Calculated properties

Fe₂CuAuO₄ in P6̄m2 by r²SCAN -> net magnetization 1.25 Bohr magnetons per atom
AlAu₆Co in P4/mmm by TM (remark: not the ground state) -> net magnetization 0.00 Bohr magnetons per atom
EuI₃O₉ in P2₁/c by revPBE0 -> net magnetization 0.46 Bohr magnetons per atom
GdSc2ZnN in P4/mmm by LDA (VWN) -> net magnetization 1.48 Bohr magnetons per atom
CuNi in P3m1, under an applied pressure of 4 GPa by LDA -> net magnetization 0.18 Bohr magnetons per atom
In₅Ru₄Fe in P4/mmm, under an applied pressure of 7.5 GPa by AM05 -> net magnetization 0.21 Bohr magnetons per atom
RhUSb in F4̄3m by BEEF-vdW -> net magnetization 0.67 Bohr magnetons per atom
triiron silicide (Fe₃Si) in Fm3̄m, uniaxially strained by +2.4% along [001] by r²SCAN -> net magnetization 1.72 Bohr magnetons per atom; vs measured: unstrained Fe3Si (DO3, Fm-3m): saturation moment per atom 1.2 μB (extrapolated to 0 K)
AlMn₄C₂As in P6̄m2, ferromagnetic configuration by r²SCAN+rVV10 -> net magnetization 1.11 Bohr magnetons per atom
Bi₂FeSrO₆ in R3, uniaxially strained by +2% along [0001] by HSE06 -> net magnetization 0.40 Bohr magnetons per atom
Ga₂Co₂RhIrHf₂ in P4̄m2 by BEEF-vdW -> net magnetization 0.25 Bohr magnetons per atom
Rh4Co2In2BC in I4/mmm by rMGGAC -> net magnetization 0.28 Bohr magnetons per atom
PtCoNi2Al4 in Amm2 by TM -> net magnetization 0.13 Bohr magnetons per atom
SnAuCo₂ in P4/mmm, +1% equibiaxial strain in (100) by LDA (VWN) -> net magnetization 0.29 Bohr magnetons per atom
CoIrTi₄ in P4/mmm by AM05+SOC (remark: doubtful: the run may have ended in a false, metastable or unconverged electronic or spin state) -> net magnetization 0.00 Bohr magnetons per atom
plutonium diselenide (PuSe₂) in P4/nmm, +1.5% equibiaxial strain in (001) by TASK -> net magnetization 1.65 Bohr magnetons per atom